Calculated properties

When a (20-25)-oriented surface of Ta₂Co₃Ni [R-3m] is calculated with DFT-r2SCAN, the work function is 4.2 eV.